Compound	Case	Theory	Remark	Result
hydroxyl-covered monoclinic HfO2(-111) with OH densities of 2.3 nm⁻² (terminal) and 2.3 nm⁻² (bridging)	Si atom (in ClSi; bonded to Cl, and to 2 O of the surface) of reacted SiCl2 (split into ClSi (on Hf and O) and Cl (on Hf)), adsorbed at a surface density of 0.76 × 10¹⁴ per cm²	r2SCAN+rVV10	other products may be lower	Si–Cl bond length 2.18 Å; length of the shortest bond from silicon to surface oxygen 1.72 Å; max. Si-O bond length (adsorbate-substrate) 1.76 Å; height relative to the topmost heavy atom of the surface before adsorption 0.4 Å
bare (110)-oriented tungsten surface	Si atom (in ClSi; bonded to Cl, and to 3 W of the surface) of the adsorbed product of the step SiH2Cl2 → SiH2Cl* + Cl*, adsorbed at a surface density of 0.88 × 10¹⁴ per cm²	r2SCAN+rVV10	the product may have lower forms	Si–Cl bond length 2.05 Å; length of the shortest bond from silicon to surface tungsten 2.47 Å; max. Si-W bond length (adsorbate-substrate) 2.64 Å; height relative to the topmost heavy atom of the surface before adsorption 1.9 Å
non-crystalline SiO2 carrying 4.1 OH per nm² of surface	Si atom (in ClSi; bonded to Cl, and to 3 O of the surface) of the adsorbed product of the step O-H* + (O)2SiCl2* → (O)3SiCl* + HCl (earlier: SiCl4 binds at O-H and loses Cl as HCl, then the grafted group loses Cl as HCl to another O-H), adsorbed at a surface density of 0.69 × 10¹⁴ per cm²	r2SCAN+rVV10	one small patch, and a learned potential made the glass; the surface is metastable, as it has a lower form; the product may have lower forms	Si–Cl bond length 2.03 Å; length of the shortest bond from silicon to surface oxygen 1.64 Å; max. Si-O bond length (adsorbate-substrate) 1.65 Å; height relative to the topmost heavy atom of the surface before adsorption -0.3 Å
bare Mo(110)	Si atom (in ClSi; bonded to Cl, and to 4 Mo of the surface; one of 2 alike) of reacted Si2Cl6 (split into 2 × ClSi (on Mo) and 4 × Cl (on Mo)), coverage 0.89 per nm²	r2SCAN+rVV10	other products may be lower	Si–Cl bond length 2.05 Å; length of the shortest bond from silicon to surface molybdenum 2.43 Å; max. Si-Mo bond length (adsorbate-substrate) 2.79 Å; height relative to the topmost heavy atom of the surface before adsorption 1.8 Å
hydroxylated alpha-phase Al2O3 (0001) with 15.3 × 10¹⁴ bridging OH groups per cm²	Si atom (in Cl3Si; bonded to 3 Cl, and to O of the surface) of the adsorbed product of the step O-H* + SiCl4 → O-SiCl3* + HCl, adsorbed at a surface density of 0.73 × 10¹⁴ per cm²	r2SCAN+rVV10	the product may have lower forms	Si–Cl bond length 2.06 Å; interatomic distance of the Si-O bond (adsorbate to substrate) 1.58 Å; height relative to the topmost heavy atom of the surface before adsorption 1.9 Å
silicon (100) surface in the 2×1 reconstruction with one hydrogen atom bonded to each dimer atom	Si atom (in Cl3Si; bonded to 3 Cl, and to Si of the surface) of the adsorbed product of the step Si-H* + SiCl4 → Si-SiCl3* + HCl, adsorbed at a surface density of 0.85 × 10¹⁴ per cm²	r2SCAN+rVV10	the product may have lower forms	Si–Cl bond length 2.05 Å; d(Si_ads–Si_surf) 2.32 Å; height relative to the topmost heavy atom of the surface before adsorption 2.2 Å
gaseous silicon dichloride (SiCl2)	Si atom (bonded to 2 Cl), molecule in isolation	r2SCAN+rVV10	-	Si–Cl bond length 2.08 Å